DFT results

AgAlS2 in P42/m was studied in r2SCAN+D3(BJ), where its electron effective mass equals 1.91 electron masses. BaB2O3F2 in P31m, #157 was studied in HSE06, where its electron effective mass equals 1.35 electron masses. Within r2SCAN+D3(BJ), C6H8Cl6Cu2N4 in P-1 (-0.8% biaxial strain in the (001) plane) (remark: not the ground state; doubtful) is found to have an electron effective mass of 2.85 electron masses. Within LDA, CsBrCl2 in P63/mmc is found to have an electron effective mass of 1.23 electron masses. Within r2SCAN+rVV10+SOC, SiH3F2NOS in P-1, #2 (under 0.5 GPa pressure) is found to have an electron effective mass of 0.81 electron masses. AuSrO2 in C2/m, #12 was studied in MS-B86bl, where its electron effective mass equals 0.57 electron masses. Within HSE06, LiNbO3-type MgTiO3 in R3c is found to have an electron effective mass of 1.70 electron masses. ZnLaMg2As3 in P63/mmc, #194 was studied in r2SCAN, where its electron effective mass equals 0.45 electron masses. In2Si2O7 in P21/m, #11 (at the lattice parameters of Y2Si2O7) was studied in r2SCAN, where its electron effective mass equals 0.35 electron masses. Within HSE06+D3(BJ), C2H18CdN2O12S2 in P-1, #2 (under 0.5 GPa pressure) is found to have an electron effective mass of 0.81 electron masses. Within r2SCAN, Hg2Cd2Te3S in P1, #1 (remark: doubtful: the gap is so narrow that the bands may be inverted) is found to have an electron effective mass of 0.03 electron masses. Within PBEsol, K2SeCl2Br4 in I4/m is found to have an electron effective mass of 0.50 electron masses. Ga2CS in I-42d (on the lattice of Al2CS) was studied in PBEsol, where its electron effective mass equals 0.34 electron masses. TlK2CsCl4 in P2/m, #10 was studied in TASK (remark: doubtful), where its electron effective mass equals 1.05 electron masses. CaC4O4 in I41/amd, #141 ([100] axis strained uniaxially by -1.6%) was studied in LAK, where its electron effective mass equals 1.96 electron masses. InScY6N8 in P2/m, #10 ([100] axis strained uniaxially by +0.8%) was studied in r2SCAN, where its electron effective mass equals 0.28 electron masses. Within r2SCAN, Al2NaLiSe4 in I-42m, #121 is found to have an electron effective mass of 0.24 electron masses. Within r2SCAN+rVV10, fcc Xe in Fm-3m, #225 is found to have an electron effective mass of 0.38 electron masses. Mo2W2Se3Te5 in P3m1, #156 (-4.5% biaxial strain in (0001), no Poisson relaxation) was studied in rev-vdW-DF2 (remark: doubtful: the gap is so narrow that the bands may be inverted), where its electron effective mass equals 0.38 electron masses. Within HSEsol, CrCs2F4 in I4/mmm, #139 (remark: not the ground state) is found to have an electron effective mass of 0.47 electron masses. Within LDA, C18H16N4O2 in P-1, #2 (under 2 GPa pressure) (remark: doubtful) is found to have an electron effective mass of 6.14 electron masses. Zn3Cd2Mg3O8 in Cm, #8 (under 12 GPa pressure) was studied in WC, where its electron effective mass equals 0.22 electron masses. C10H15N3S8 in P1, #1 was studied in r2SCAN+D3(BJ) (remark: doubtful), where its electron effective mass equals 3.04 electron masses. Within r2SCAN+D3(BJ), C16H4Cl4N4 in P-1 (at 1 GPa) is found to have an electron effective mass of 2.11 electron masses.